Computed values

Task: estimate the PBEsol on HSE06 geometries result for the Zr–vacancy complex ($\mathrm{Zr_{Y}}$–$\mathrm{V_{Y}}$) in cubic yttrium(III) oxide (charge -1, spin 1/2, on the Y site with 6 O at a mean 2.28 Å and the Y site with 6 O at a mean 2.28 Å, about C1 symmetry, nucleus: Y with 6 O at 2.23 to 2.32 Å, 2.3 Å from the atom with the most spin) (remark: this charge is never the stable one; the isotropic part lacks core polarization).
Answer: ⁸⁹Y isotropic hyperfine coupling constant 5.42 MHz and ⁸⁹Y uniaxial hyperfine constant (A∥ − a$_{iso}$)/2 -0.43 MHz